Computed values

When ZrSnHf2Se8 (space group P3m1) is calculated with LDA (remark: doubtful: it includes the strain energy of another functional's geometry), the formation energy is -1.1 eV per atom.
When W2BiKO8 (space group I-4) is calculated with r²SCAN, the formation energy is -2.2 eV per atom.
We ran AM05 on Ir3Rh3V2 (space group P-6m2) (remark: doubtful: it includes the strain energy of another functional's geometry) and found that its formation energy is -0.5 eV per atom.
When BaSrW2O8 (space group I-4) is calculated with r²SCAN-L, the formation energy is -2.8 eV per atom.
We ran r²SCAN on BaLaCoSe4 (space group I4mm) and found that its formation energy is -1.5 eV per atom.
We ran TM on AgLiSO4 (space group I-4) and found that its formation energy is -1.4 eV per atom.
When SnPdY (space group P-62m) is calculated with HSE06 (remark: doubtful: it includes the strain energy of another functional's geometry), the formation energy is -1.1 eV per atom.
We ran r²SCAN on Ta5NbC6 (space group P-3m1) and found that its formation energy is -0.7 eV per atom.
When Bi2GeSb2Te7 (space group P-3m1) is calculated with LDA (remark: doubtful: it includes the strain energy of another functional's geometry), the formation energy is -0.1 eV per atom.
When ReSSe (space group P3m1) is calculated with rVV10, the formation energy is -0.2 eV per atom.
We ran TPSS on ReNbTa2 (space group Fm-3m) and found that its formation energy is -0.2 eV per atom.
We ran HSE06 on Ga3B2P5 (space group Imm2) and found that its formation energy is -0.3 eV per atom.